DFT results

tetragonal FeNa<sub>2</sub>F<sub>6</sub> (I4/mmm) was studied in r2SCAN+U, where its energy separation between the spin-up and spin-down valence band maxima equals 1.43 eV and its opposite-spin conduction band edge above the CBM equals 1.94 eV.

tetragonal MgRb<sub>2</sub>I<sub>2</sub>Cl<sub>2</sub> (I4/mmm) was studied in r2SCAN+rVV10 shifted to the HSE06 gap, where its threshold energy for direct absorption of 1 per micrometer equals 4.85 eV, its calculated absorption threshold measured from the band-gap energy equals 0.20 eV, its threshold energy for direct absorption of 10 per micrometer equals 6.07 eV, its absorption coefficient at 589 nm from direct transitions equals 0.00 per μm and its theoretical maximum power conversion efficiency of a 0.5 μm thick solar cell from direct absorption equals 0.0 %.